DFT results

- bilayer of GaSe-type Ga2SeTe (Te-Ga-Ga-Se from the bottom) on GaSe-type Ga2SeTe (Se-Ga-Ga-Te from the bottom) sliding from AbbA BaaB to AbbA CbbC stacking, stacking listed bottom to top, anions in uppercase: r²SCAN+rVV10 (remark: not checked against measurements) lattice constant (fixed at the monolayer value) 3.914 Å, magnitude of the electrostatic potential step across a lone GaSe-type Ga2SeTe layer on this lattice 0.357 V, interlayer binding energy (in AbbA BaaB stacking) 15.44 meV/Å², sliding barrier per unit cell out of AbbA BaaB stacking 20.41 meV per unit cell, sliding barrier per area (out of AbbA BaaB stacking) 1.538 meV/Å², E_b,slide out of AbbA CbbC stacking 10.32 meV per unit cell
- a parallel bilayer of MoSi2N4 sliding from AbBcBbA BcCaCcB to AbBcBbA CaAbAaC stacking, at -4% biaxial strain, sites lettered from the bottom, anions in capitals: r²SCAN+rVV10 (remark: not checked against measurements) in-plane lattice constant held at that of the equally strained single layer 2.775 Å, Δ(V_vac,top − V_vac,bottom) -163.0 mV, switchable P_2D (half the absolute change in vertical dipole per area) 0.722 pC/m, interlayer binding energy per unit area 27.04 meV/Å², sliding energy barrier 9.23 meV per unit cell, areal sliding energy barrier 1.384 meV/Å²
- bilayer of WSiGeN4 (N-Ge-N-W-N-Si-N from the bottom) on WSiGeN4 (N-Si-N-W-N-Ge-N from the bottom) sliding from AbBcBbA BcCaCcB to AbBcBbA CaAbAaC stacking, stacking listed bottom to top, anions in uppercase: r²SCAN+rVV10 (remark: not checked against measurements) lattice constant (fixed at the monolayer value) 2.945 Å, magnitude of the electrostatic potential drop across a lone WSiGeN4 layer on this lattice 0.501 V, Δ(V_vac,top − V_vac,bottom) -183.8 mV, switchable P_2D (half the absolute change in vertical dipole per area) 0.814 pC/m, interlayer binding energy per unit area 27.77 meV/Å², sliding energy barrier 15.49 meV per unit cell
- monolayer AgAlP2S6 in the CuInP2S6 structure, dipole-up state, relaxation started from a polar geometry: r²SCAN+rVV10 (remark: it has no polar well) in-plane lattice constant 6.017 Å
- antiparallel bilayer of GaSe-type InS sliding from AbbA BaaB to AbbA CbbC stacking, stacking listed bottom to top, anions in uppercase: optB86b-vdW (remark: not checked against measurements) lattice constant (fixed at the monolayer value) 3.868 Å, peak interlayer shear stress (out of AbbA CbbC stacking) 365 MPa
- a bilayer of GaSe-type GaInSe2 (Se-Ga-In-Se from the bottom) sliding from AbbA BccB to AbbA CaaC stacking, sites lettered from the bottom, anions in capitals: r²SCAN+rVV10 lattice constant (fixed at the monolayer value) 3.873 Å